Simulation summary

tetragonal NiCo5Ta2Ti2 in P4mm, +2% uniaxial strain along [001]; PBEsol; lattice constant a 2.988 Å; lattice constant c 14.27 Å; density 10.57 g/cm³; mean distance to the nearest neighbour 2.523 Å; shortest distance from Ni to its first shell of neighbours 2.453 Å; longest distance from Ni to its first shell of neighbours 2.586 Å
orthorhombic WZrS2 in Pmm2; PBE; lattice constant a 3.299 Å; lattice constant b 3.377 Å; lattice constant c 5.745 Å; density 8.800 g/cm³; mean distance to the nearest neighbour 2.532 Å; shortest distance from S to its first shell of neighbours 2.498 Å
rhombohedral InSc6N7 in R-3m, +3% biaxial strain in the (0001) plane; PBEsol; lattice constant a 3.284 Å; lattice constant c 53.56 Å; density 4.807 g/cm³; mean distance to the nearest neighbour 2.277 Å; shortest distance from N to its first shell of neighbours 2.253 Å; longest distance from N to its first shell of neighbours 2.331 Å
hexagonal Mn3Cr2InO9 in P63cm; PBE+U; lattice constant a 5.825 Å; lattice constant c 11.52 Å
Cd4STe3 in P-4m2; PBE; lattice constant a 4.569 Å; lattice constant c 12.82 Å; density 5.363 g/cm³; mean distance to the nearest neighbour 2.768 Å
Si6C5Ge in P3m1; rev-vdW-DF2; lattice constant a 3.063 Å; lattice constant c 18.32 Å; density 3.361 g/cm³; mean distance to the nearest neighbour 1.935 Å
trigonal YSc2N3 in P-3m1, +1% biaxial strain in the (0001) plane; PBEsol; lattice constant a 3.289 Å; lattice constant c 7.936 Å; density 4.933 g/cm³; mean distance to the nearest neighbour 2.299 Å; shortest distance from Y to its first shell of neighbours 2.376 Å; longest distance from Y to its first shell of neighbours 2.376 Å
monoclinic Zn3HgS3Te in Cm, +1.5% uniaxial strain along [001]; PBEsol; lattice constant a 14.91 Å; lattice constant b 3.937 Å; lattice constant c 6.994 Å; density 5.662 g/cm³; mean distance to the nearest neighbour 2.407 Å; shortest distance from S to its first shell of neighbours 2.351 Å
rhombohedral ZnGaInO4 in R3m, +1.6% biaxial strain in the (0001) plane; PBE; lattice constant a 3.414 Å; lattice constant c 25.75 Å; density 6.014 g/cm³; mean distance to the nearest neighbour 2.017 Å; shortest distance from In to its first shell of neighbours 2.231 Å; longest distance from In to its first shell of neighbours 2.239 Å; vs measured: ZnGaInO4 (R-3m): density 6.1 g/cm³ (single crystal, epitaxial film, X-ray reflectivity)
ilmenite TiNiO3, -1.2% biaxial strain in the (0001) plane; PBE; lattice constant a 5.005 Å; lattice constant c 13.97 Å; density 5.080 g/cm³; mean distance to the nearest neighbour 1.908 Å; shortest distance from O to its first shell of neighbours 1.875 Å; longest distance from O to its first shell of neighbours 2.116 Å; vs measured: unstrained TiNiO3 (R-3): density 5.097 g/cm³; unstrained TiNiO3 (ilmenite, R-3): a = 5.031, c = 13.788 Å (298 K)
rhombohedral Ag2FBr in R-3m; PBE; lattice constant a 4.025 Å; lattice constant c 16.66 Å; density 6.703 g/cm³; mean distance to the nearest neighbour 2.642 Å
antifluorite PbMg2; PBE; lattice constant a 6.913 Å; density 5.142 g/cm³; mean distance to the nearest neighbour 2.994 Å; vs measured: a = 6.81 Å (anti-fluorite, 298 K), density 5.1 g/cm³ (antifluorite)